Simulation summary

| compound | case | theory | remark | result |
|---|---|---|---|---|
| GaP (F-43m) with Al replacing 3.12% of the Ga atoms (7.7×10²⁰ cm⁻³) | without spin-orbit coupling, periodic arrangement of neutral dopant atoms, undoped bulk r2SCAN cell dimensions | LAK on r2SCAN geometries | not checked against measurements | number of free carriers each dopant contributes to the host bands 0.00 |
| 2H-WS2 (P63/mmc) doped on the S site to Se/(Se + S) = 6.25% (2.3×10²¹ cm⁻³) | bulk layered compound, periodic impurities in the neutral charge state, lattice vectors from r2SCAN+rVV10 before doping, SOC off | LAK on r2SCAN+rVV10 geometries | not checked against measurements | number of free carriers each dopant contributes to the host bands 0.00 |
| GaSb (F-43m) with C replacing 1.56% of the Ga atoms (2.7×10²⁰ cm⁻³) | periodic doping, neutral charge state, lattice vectors held at pristine r2SCAN+rVV10 values, SOC off | TASK on r2SCAN geometries | not checked against measurements; one dopant per cell can't show mixed charge states | number of free carriers each dopant contributes to the host bands 0.00 |
| W-doped 2H-MoS2 (P63/mmc) with 4.17% of Mo sites substituted (7.7×10²⁰ cm⁻³) | bulk layered compound, periodic impurities in the neutral charge state, lattice vectors from r2SCAN+rVV10 before doping, SOC off | HSE06 on r2SCAN+rVV10 geometries | not checked against measurements | number of free carriers each dopant contributes to the host bands 0.00; computed E_C − E_V of the undoped host 1.489 eV; computed eigenvalue gap between occupied and empty bands of the doped system on the k-mesh used 1.483 eV |
| ZnO (P63mc) at a doping level of 2.6×10²¹ cm⁻³ (6.25% substitution of Zn by Mn) | without spin-orbit coupling, periodic arrangement of neutral dopant atoms, undoped bulk r2SCAN cell dimensions | DFT-r2SCAN | not checked against measurements; one dopant per cell can't show mixed charge states | number of free carriers each dopant contributes to the host bands 0.00 |
| 1.56 at.% Ti-substituted Si (Fd-3m, impurity density 7.7×10²⁰ cm⁻³) | without spin-orbit coupling, periodic arrangement of neutral dopant atoms, undoped bulk r2SCAN cell dimensions | DFT-r2SCAN | not checked against measurements | number of free carriers each dopant contributes to the host bands 0.00 |
| SiGe (F-43m) with Mn on 1.56% of the Si sites (3.7×10²⁰ cm⁻³) | ordered alloy, periodic array of neutral dopants, at the undoped r2SCAN lattice, no spin-orbit coupling | LAK on r2SCAN geometries | not checked against measurements; one dopant per cell can't show mixed charge states | number of free carriers each dopant contributes to the host bands 0.00 |
| rutile GeO2 (P42/mnm) with Ti on 4.17% of the Ge sites (1.5×10²¹ cm⁻³) | periodic array of neutral dopants, at the undoped r2SCAN lattice, no spin-orbit coupling | LAK on r2SCAN geometries | not checked against measurements | number of free carriers each dopant contributes to the host bands 0.00 |
| β-Ga2O3 (C2/m) with Bi on 1.67% of the Ga sites (6.3×10²⁰ cm⁻³) | periodic array of neutral dopants, site beside 6 O, at the undoped r2SCAN lattice, no spin-orbit coupling | DFT-r2SCAN | not checked against measurements; one dopant per cell can't show mixed charge states | number of free carriers each dopant contributes to the host bands 0.00 |
| 3C-SiC (space group F-43m) doped with 3.0×10²¹ cm⁻³ O occupying 6.25% of the Si sites | ordered uncharged dopants of point symmetry mm2, r2SCAN-optimized lattice of the undoped material, spin-orbit effects ignored | LAK on r2SCAN geometries | not checked against measurements; one dopant per cell can't show mixed charge states | number of free carriers each dopant contributes to the host bands 0.00 |
| 3C-SiC (F-43m) with V on 3.12% of the Si sites (1.5×10²¹ cm⁻³) | periodic array of neutral dopants, at the undoped r2SCAN lattice, site symmetry -42m, no spin-orbit coupling | DFT-r2SCAN | not checked against measurements; another form is close in energy, and other methods may prefer it; one dopant per cell can't show mixed charge states | number of free carriers each dopant contributes to the host bands 0.00 |
| InSb (F-43m) with O replacing 1.56% of the Sb atoms (2.3×10²⁰ cm⁻³) | periodic doping, neutral charge state, lattice vectors held at pristine r2SCAN+rVV10 values, SOC off | LAK on r2SCAN geometries | not checked against measurements; one dopant per cell can't show mixed charge states | number of free carriers each dopant contributes to the host bands 0.00 |
| GaP (F-43m) with C replacing 1.56% of the Ga atoms (3.9×10²⁰ cm⁻³) | without spin-orbit coupling, periodic arrangement of neutral dopant atoms, undoped bulk r2SCAN cell dimensions | TASK on r2SCAN geometries | not checked against measurements; one dopant per cell can't show mixed charge states | number of free carriers each dopant contributes to the host bands 0.00 |
| InAlP2 in space group P-4m2 doped to 3.4×10²⁰ cm⁻³ with Si on the P sublattice (1.56% of sites) | non-SOC calculation, ordered alloy host at its undoped r2SCAN lattice constants, periodic neutral impurity array | DFT-r2SCAN | not checked against measurements; one dopant per cell can't show mixed charge states | number of free carriers each dopant contributes to the host bands 0.00 |
| GaSb (F-43m) with Tl replacing 3.12% of the Ga atoms (5.5×10²⁰ cm⁻³) | periodic doping, neutral charge state, lattice vectors held at pristine r2SCAN+rVV10 values, SOC off | LAK on r2SCAN geometries | not checked against measurements | number of free carriers each dopant contributes to the host bands 0.00 |
| In-substituted cubic ZnS (F-43m) ([In] = 1.6×10²¹ cm⁻³, 6.25% of Zn sites) | without spin-orbit coupling, periodic arrangement of neutral dopant atoms, undoped bulk r2SCAN cell dimensions | HSE06 on r2SCAN geometries | not checked against measurements; one dopant per cell can't show mixed charge states | number of free carriers each dopant contributes to the host bands 0.00 |
| 2H-WSe2 (P63/mmc) doped on the Se site to S/(S + Se) = 6.25% (2.0×10²¹ cm⁻³) | bulk layered compound, periodic impurities in the neutral charge state, lattice vectors from r2SCAN+rVV10 before doping, SOC off | LAK on r2SCAN+rVV10 geometries | not checked against measurements | number of free carriers each dopant contributes to the host bands 0.00 |
| F-doped 2H-MoS2 (P63/mmc) with 1% of S sites substituted (3.7×10²⁰ cm⁻³) | bulk layered crystal, periodic neutral dopants, undoped r2SCAN+rVV10 lattice, site symmetry m, no SOC | r2SCAN on r2SCAN+rVV10 geometries | not checked against measurements; another form is close in energy, and other methods may prefer it; one dopant per cell can't show mixed charge states | number of free carriers each dopant contributes to the host bands 0.00 |
| Hf-doped anatase TiO2 (I41/amd) with 1.56% of the Ti sites substituted (4.6×10²⁰ cm⁻³) | without spin-orbit coupling, periodic arrangement of neutral dopant atoms, undoped bulk r2SCAN cell dimensions | LAK on r2SCAN geometries | not checked against measurements | number of free carriers each dopant contributes to the host bands 0.00 |
| Ge-substituted diamond (Fd-3m, Ge/(Ge+C) = 1.56%, Ge content 2.8×10²¹ cm⁻³) | without spin-orbit coupling, periodic arrangement of neutral dopant atoms, undoped bulk r2SCAN cell dimensions | DFT-r2SCAN | not checked against measurements | number of free carriers each dopant contributes to the host bands 0.00 |
| 4H-SiC (P63mc) with O on 1.56% of the Si sites (7.6×10²⁰ cm⁻³) | periodic array of neutral dopants, site beside 4 C (hexagonal), at the undoped r2SCAN lattice, site symmetry m, no spin-orbit coupling | LAK on r2SCAN geometries | not checked against measurements; another form is close in energy, and other methods may prefer it; one dopant per cell can't show mixed charge states | number of free carriers each dopant contributes to the host bands 0.00 |
| cubic SrTiO3 (Pm-3m) with Hf on 3.7% of the Ti sites (6.2×10²⁰ cm⁻³) | periodic array of neutral dopants, at the undoped r2SCAN lattice, no spin-orbit coupling | TASK on r2SCAN geometries | not checked against measurements; forms that distort the whole host were lower | number of free carriers each dopant contributes to the host bands 0.00 |
| 4H-SiC (P63mc) with Se on 6.25% of the Si sites (3.0×10²¹ cm⁻³) | periodic array of neutral dopants, site beside 4 C (quasi-cubic), at the undoped r2SCAN lattice, site symmetry m, no spin-orbit coupling | TASK on r2SCAN geometries | not checked against measurements; another form is close in energy, and other methods may prefer it; one dopant per cell can't show mixed charge states | number of free carriers each dopant contributes to the host bands 0.00 |
| InGaZnO4 (R3m) with Mn on 11.1% of the Zn sites (1.4×10²¹ cm⁻³) | crystal with Ga and Zn in separate layers, periodic array of neutral dopants, at the undoped r2SCAN lattice, no spin-orbit coupling | LAK on r2SCAN geometries | not checked against measurements; one dopant per cell can't show mixed charge states | number of free carriers each dopant contributes to the host bands 0.00 |